DFT results

With HSE06, we obtain for trigonal GaAl2P2As (P3m1) (P = 0.5 GPa) a calculated energy band gap of 2.10 eV. With HSE06, we obtain for In4BiSb3 (P-43m) (+2.4% uniaxial strain along [001]) a calculated energy band gap of 0.00 eV. Calculations on orthorhombic Cu2PtAl3 (Cmmm) with HSE06 yield a calculated energy band gap of 0.00 eV. Calculations on trigonal Ca3S2Te (P-3m1) (biaxial ε∥ = -0.75%, (0001) plane) with DD-r2SCANH yield a calculated energy band gap of 2.45 eV.